DFT results

| Crystal | Case | Functional | Remark | Overall free-energy barrier ΔG‡ (25 °C, largest climb from the reactants or any earlier minimum) [kJ/mol] |
|---|---|---|---|---|
| cleavage of the Si-N bond in Si(NH$_{2}$)$_{2}$(OH)-NHSiH$_{3}$ (a Si3N4 model cluster) by aqueous F⁻ | extra explicit waters: 4, etchant: 1 M, mechanism: associative, path: alternative to the lowest found | LC-ωPBE-D3(BJ)/SMD//B3LYP-D4 | this method missed its lab check; ωB97M-V's Si-N barriers are far below those from measured etch rates | 83.4 |